First-principles data

1. the gas-phase protolysis Sn(CH3O)Cl3 + CH3OH → Sn(CH3O)2Cl2 + HCl: PW6B95-D3(BJ)//ωB97X-D3(BJ) (remark: the same calculation in ωB97M-V missed its lab check on activation energies; the saddle lies below the separated products) activation enthalpy at 298 K (from separated reactants, singlet path) 43.4 kJ/mol
2. amorphous SiO2 with 4.1 OH per nm², band of the O-H stretch of hydrogen-bonded OH bonded to Si (the highest in wavenumber of 3 such; one mode per cell) at the reacting site after the step O-H* + SiMe3(NEt2) → O-SiMe2(NEt2)* + CH4, 1.5 nm² cell: rev-vdW-DF2 (remark: one small patch, and a learned potential made the glass; the product may have lower forms) mean length of the stretching bonds 0.993 Å
3. rock salt MgO, defect pair of a substitutional Li impurity at the Mg site and a substitutional Ti impurity at the Mg site (Li_{Mg}–Ti_{Mg}), charge 0, spin 1/2, about Cs symmetry, nucleus: O with 1 Ti at 2.09 Å and 5 Mg at 2.12 to 2.13 Å, 2.09 Å from the atom with the most spin, mean of 2 alike: r2SCAN on HSE06 geometries (remark: in a test radical the isotropic part was over 25% off the all-electron value) isotropic ¹⁷O hyperfine coupling a -2.71 MHz, axial ¹⁷O hyperfine coupling b (A∥ = a + 2b) -4.03 MHz
4. the reaction HfCp2(NH)Cl2* → Hf(HCl)Cp2NCl* on Hf/N-terminated HfN(100): r2SCAN+rVV10//rev-vdW-DF2 (remark: this method puts whole depositions too far uphill) reaction energy (each species adsorbed separately) 2.84 eV
5. rutile TiO2, substitutional Cu impurity at the Ti site (Cu_{Ti}), net spin 1 μB at charge -2 and 0 μB at charge -3: HISS (remark: depends on the cell's size; this method missed its lab check) transition level above valence band (-2/-3) 3.60 eV, transition level below conduction band (-2/-3) 0.56 eV
6. monoanion [WO2(C3H3O4)2(OH)]⁻ in water solution, distorted octahedral, singlet, ligand bound by 3 carboxyl O, protonated at carboxyl O ×2; ligand, in any protonation state: malonate: ωB97M-V/SMD//B3LYP-D4 with no outer waters HOMO energy -10.496 eV, LUMO energy (may be a diffuse state) 0.606 eV, continuum solvation energy -289.2 kJ/mol, dipole moment (about the center of mass) 10.07 D
7. amorphous oxide with a metal composition of In:Ga:Zn = 1:4:1, O atom (bonded to 1 In and 2 Ga at 1.82 to 2.11 Å), defect-free, quenched sample 5: LAK on r2SCAN geometries (remark: such values missed their lab check; a learned potential made the glass) quadrupole coupling C_Q of ¹⁷O 4.47 MHz
8. wurtzite GaN (P63mc), Tc on Ga's site, charge +1, spin 1/2, about Cs symmetry, nucleus: Ga with 4 N at 1.93 to 1.97 Å, 3.26 Å from the atom with the most spin, mean of 2 alike: r2SCAN on HSE06 geometries quadrupole coupling eQVzz/h of ⁶⁹Ga 11.4 MHz, net spin on the atom (in its Voronoi cell) 0.002 electrons
9. adsorbed COOH on Ru(10-15) (cyclopentadienyl precoverage 1.8 nm⁻²), 1.69 nm² cell: optB88-vdW//rev-vdW-DF2 (remark: the same calculation in rev-vdW-DF2 missed its lab check on clean surfaces; the clean surface's cell may differ in width) change in adsorption energy from the clean surface (positive if weaker) -0.15 eV
10. amorphous In-Ga-Zn oxide (In:Ga:Zn = 1:2:1), O atom (of those within 4 Å) whose 1s level changes most at an O vacancy (charge +2): r2SCAN with half a core hole (remark: such values missed their lab check; a learned potential made the glass; some sites aren't minima in HSE06; some sites include a lasting rearrangement of the glass) shift of the onset of the O K-edge absorption (relative to the same atom without the defect, mean over the 6 sites where it's bonded to 2 Ga and 1 Zn) -0.25 eV, shift of the onset of the O K-edge absorption (relative to the same atom without the defect, mean over the 3 sites where it's bonded to 2 Ga and 2 Zn) -0.23 eV, shift of the onset of the O K-edge absorption (relative to the same atom without the defect, mean over the 3 sites where it's bonded to 3 Ga) -0.08 eV, shift of the onset of the O K-edge absorption (relative to the same atom without the defect, mean over the 3 sites where it's bonded to 2 In and 1 Ga) -0.26 eV, shift of the onset of the O K-edge absorption (relative to the same atom without the defect, mean over the 3 sites where it's bonded to 1 In and 2 Ga) -0.08 eV, shift of the onset of the O K-edge absorption (relative to the same atom without the defect, mean over the 4 sites where it's bonded to 1 In, 2 Ga and 1 Zn) -0.16 eV
11. hydroxylated m-HfO2(-111) slab carrying 2.3 terminal OH and 2.3 bridging OH groups per square nanometre, reaction O-H* + O-SiH3* → (O)2SiH2* + H2 (later ligand exchange; following O-H* + SiH3(NiPr2) → O-SiH3* + HNiPr2; the grafted Si is bonded to two O of the surface), 1.31 nm² cell: HSE06-D3(BJ)//r2SCAN+rVV10 (remark: the saddle covers only a later part of the step) calculated gap of the thin slab with its surface states (at the transition state) 5.56 eV
12. gas-phase oxidative addition of CH3CH2I to Pt(CH3)2(CO)2 to form Pt(C2H5)(CH3)2I(CO)2: ωB97M-V//ωB97X-D3(BJ) (remark: this method missed its lab check on transition metals' reaction enthalpies) reaction enthalpy at 298 K -6.9 kJ/mol, Gibbs energy of reaction at 100 °C and 1 bar 62.2 kJ/mol, Gibbs energy of reaction at 200 °C and 1 bar 81.2 kJ/mol, Gibbs energy of reaction at 300 °C and 1 bar 100.1 kJ/mol, Gibbs energy of reaction at 400 °C and 1 bar 119.0 kJ/mol
13. hydroxylated hexagonal La2O3(0001) with a surface OH concentration of 10.0 × 10¹⁴ cm⁻², Zr atom (in Cl3Zr; bonded to 3 Cl, and to 3 O of the surface) of the adsorbed product of the step O-H* + ZrCl4 → O-ZrCl3* + HCl, coverage 0.83 per nm²: HSE06 ΔSCF on r2SCAN+rVV10 geometries (remark: not checked against measurements; one of several forms of this termination; the surface is metastable, as it has a lower form; the product may have lower forms; a little less sure, as it converged slowly; less sure for a transition metal in a compound) core-level Zr 3d5/2 binding-energy shift (relative to Zr bonded to 4 Cl in gaseous ZrCl4) -3.82 eV
14. antipolar orthorhombic (Pbca) Hf0.5Zr0.5O2 with Sc on 12.5% of the cation sites and compensating vacancies on 3.12% of the O sites, clamped to the polar phase's (001) plane at -2% biaxial strain, in its own lowest orientation, one quasi-random Hf14Zr14Sc4O62 cell: HSE06 on r2SCAN+rVV10 geometries (remark: not checked against measurements) calculated band gap (counting any defect levels) 5.3 eV
15. SnO2(110) (rutile), hydroxylated, with 4.7 terminal OH/nm² and 4.7 bridging OH/nm², In atom (in C2H6In; bonded to 2 C, and to 2 O of the surface) of the adsorbed product of the step O-H* + InMe3 → O-InMe2* + CH4, coverage 0.78 per nm²: r2SCAN+rVV10 (remark: the product may have lower forms) shortest bond length In-C 2.15 Å, longest bond length In-C 2.16 Å, shortest bond length In-O (to the surface) 2.17 Å, longest bond length In-O (to the surface) 2.25 Å, height above the adsorbate-free surface's top heavy atom 1.2 Å
16. gaseous SnH3(SiMe3), name: trihydrido(trimethylsilyl)tin: binary-encounter-Bethe (BEB) theory on G0W0 levels//ωB97X-D3(BJ) (remark: not checked against measurements) electron energy at the peak of the ionization cross section 63 eV
17. CH3C(CH2)CH3* dissociating to CH3C(CH2)CH2* + H* on Al/Cu-terminated η2-CuAl(001) (b < c < a): r2SCAN+rVV10//rev-vdW-DF2 (remark: not checked against measurements) reaction energy (each species adsorbed separately) -0.13 eV
18. amorphous ternary oxide containing indium and gallium in a mole ratio of 1 to 5, O atom (bonded to 3 Ga at 1.85 to 2.06 Å), defect-free, quenched sample 6: LAK on r2SCAN geometries (remark: such values missed their lab check; a learned potential made the glass) quadrupole coupling C_Q of ¹⁷O 4.75 MHz
19. dissociation of adsorbed cyclo[CH2CHCHCHCHCH] into adsorbed C6H6 and H on the Pt(111) surface: harmonic transition-state theory on optB88-vdW//rev-vdW-DF2 (remark: the same calculation in rev-vdW-DF2 missed its lab check on barriers) log10 of the forward rate constant in s⁻¹ (200 °C) 6.1, log10 of the forward rate constant in s⁻¹ (300 °C) 7.4, log10 of the forward rate constant in s⁻¹ (400 °C) 8.4, log10 of the backward rate constant in s⁻¹ (300 °C, per site at unit coverages) 3.7
20. Bi_4 cluster on the bare CoSi2(111) surface, Si-Co-Si trilayer termination, lowest form found, unreacted with the surface: r2SCAN+rVV10 (remark: this method missed its lab check; a larger cell may hold a lower, longer shape) binding energy per atom against isolated adatoms (positive if bound) -0.33 eV, energy to detach one atom as an isolated adatom -0.60 eV, binding energy per atom against free atoms (positive if bound) 3.47 eV, energy to split into adsorbed clusters of 2 and 2 atoms 0.06 eV
21. Ni/InP(110) (single adatom, bare surface): transition-state theory on r2SCAN+rVV10 (remark: this method missed its lab check on barriers; the adatom is metastable, as it's lower once it enters or rearranges the surface; it lies within the top layers, so is no ordinary adatom) rate per path of hopping in the easiest direction (25 °C) 1300 s⁻¹, rate per path of hopping in the easiest direction (100 °C) 110000 s⁻¹, rate per path of hopping in the easiest direction (250 °C) 1.6e+07 s⁻¹, rate per path of hopping in the easiest direction (400 °C) 2.6e+08 s⁻¹
22. amorphous In-Zn oxide (In:Zn = 1:5), O atom (bonded to 4 Zn; 3.64 Å from the defect) at interstitial H (charge -1; as a hydroxyl; nearest metals Zn at 2.4 Å, Zn at 2.4 Å, Zn at 2.6 Å, Zn at 2.8 Å and In at 2.9 Å): LAK on r2SCAN geometries (remark: such values missed their lab check; a learned potential made the glass; it may ionize in a larger cell; metals trap two of the electrons, and in HSE06 such forms are almost never as stable as charge +1) quadrupole coupling C_Q of ¹⁷O -3.80 MHz
23. the gas-phase dissociative electron attachment e⁻ + Si(OMe)3(acac) → Si(OMe)2(acac) + OCH3⁻, acac: acetylacetonato: r2SCAN-D4//ωB97X-D3(BJ) (remark: not checked against measurements) thermochemical threshold energy at 0 K 1.38 eV
24. Al:ZrO2 in the antipolar Pbca phase with 12.5% cation-site substitution and compensating vacancies on 3.12% of the O sublattice, dopants filling adjacent polar-phase (001) cation planes in turn, stress-free, Zr28Al4O62 cell: DFT-r2SCAN (remark: not checked against measurements) shortest edge of the pseudocubic cell 5.016 Å, middle edge of the pseudocubic cell 5.050 Å, longest edge of the pseudocubic cell 5.225 Å
25. ZrCpCl2 adsorbed on Al-terminated D023-ZrAl3(110): rev-vdW-DF2 (remark: this method missed its lab check) formation energy (against Zr(s), CH4(g), HCl(g) and H2(g)) 0.08 eV
26. N dangling bond back-bonded to two Si with F added, near the interface of Si3N4 with the polar faces of GaN, 2.5 Å into the amorphous Si3N4 from interface 2, the N face, (000-1), of GaN against Si3N4: DFT-HSE06 (remark: one site in one model; a lower structure may be missing; the passivant doesn't stay bonded at the defect; the defect moves or rebonds away from this site; this method missed its lab check) transition level above valence band of GaN (+1/0) 2.34 eV
27. shorted MIM capacitor with a wurtzite Al0.86B0.14N(0001) dielectric and Al(111) electrodes, 8 cation planes thick, ordered alloy with zigzag chains of the rarer cation, fcc Al strained to fit the film, abrupt single-domain model: r2SCAN+rVV10 (remark: not checked against measurements; the electrode is strained by up to 5.2%; an electrode reconstructed) out-of-plane polarization in the film's middle as a share of the bulk's 100 %
28. hydroxylated β-Ga2O3(010) (5.8 terminal OH/nm², 5.8 bridging OH/nm²), Zn atom (in HOZn; bonded to O, and to 3 O of the surface) of the adsorbed product of the step O-ZnEt* + H2O → O-Zn(OH)* + C2H6 (earlier: ZnEt2 binds at O-H and loses Et as C2H6), coverage 0.73 per nm²: r2SCAN+rVV10 (remark: the product may have lower forms) bond length Zn-O 1.94 Å, shortest bond length Zn-O (to the surface) 1.89 Å, longest bond length Zn-O (to the surface) 2.01 Å, height above the adsorbate-free surface's top heavy atom -0.2 Å
29. Si2N2O (Cmc21), Ni on Si's site, net spin 5 μB at charge +1 and 4 μB at charge 0: DFT-HSE06 (remark: the spin is unsure) transition level above valence band (+1/0) 0.42 eV, transition level below conduction band (+1/0) 6.18 eV
30. polar orthorhombic HfO2 (space group 29) with cation-site La at 6.25% and compensating O vacancies on 1.56% of the O sublattice, clamped to the polar phase's (001) plane at +2% biaxial strain, in its own lowest orientation, one quasi-random Hf30La2O63 cell: HSE06 on r2SCAN+rVV10 geometries (remark: not checked against measurements) calculated band gap (counting any defect levels) 5.1 eV
31. reaction Rh(acac)(CO)2* + O* → Rh(CO)2* + CH3C(O)2CHC(CH3)O* on Rh(111), acac: acetylacetonate: harmonic transition-state theory on RPBE//rev-vdW-DF2 (remark: a ligand is bound by another atom than usual; the saddle is only one stage's, and another may be higher; DFT didn't follow the whole path) log10 of the backward rate constant in s⁻¹ (300 °C, per site at unit coverages) 9.3
32. (0001) face of bare rhenium, ordered monolayer of the thiol C18H38S (R-SH → RS* + ½ H2, R = octadecyl): optB88-vdW on rev-vdW-DF2 geometries (remark: not checked against measurements; a small difference, which magnifies errors) reaction energy per added molecule (on going from 3.81 to 4.36 per nm², negative if favourable) -4.1 eV, reaction energy per added molecule (on going from 4.36 to 5.08 per nm², negative if favourable) -2.3 eV